First-principles data

When Mg₃ZnTe₄ in P6₃mc is calculated with DFT (PBE), the energy of mixing from MgTe and ZnTe in the P63mc structure is 9.727 meV/atom.